formula	space group	system	theory	remark	isotropic part of the ¹³⁹La hyperfine tensor [MHz]	anisotropic ¹³⁹La hyperfine coupling constant b (A∥ = a + 2b) [MHz]
hexagonal La2O3	P-3m1	vacancy of O next to a vacancy of O, charge -2, spin 1, on the O site with 6 La at a mean 2.73 Å and the O site with 4 La at a mean 2.39 Å, about Cs symmetry, nucleus: La with 6 O at 2.35 to 2.77 Å, 3.74 Å from the atom with the most spin	DD-PBE0 on HSE06 geometries	hardly checked against measurements for such a metal; the orbital term is left out, and may be large; the isotropic part lacks core polarization	58.0	7.78